Computed values

At the DFT (PBEsol) level, the band of the Hf-O stretch of OH bonded to Hf (mixed with the Zr-O stretch of O bonded to Hf and Zr; one mode per cell) at the reacting site after the step Hf-O-H* + ZrCl4 → Hf-O-ZrCl3* + HCl (earlier: HfCl4 binds at O-H and loses Cl as HCl, then H2O replaces the grafted group's Cl with OH, releasing HCl (three times)) on α-cristobalite SiO2(101) surface with 4.9 single silanol groups per nm² (1.6 nm² cell) (remark: not checked against measurements; the product may have lower forms; less sure, as it couples to atoms that were held) shows an infrared band strength per cell for out-of-plane polarisation of 3.9 km/mol.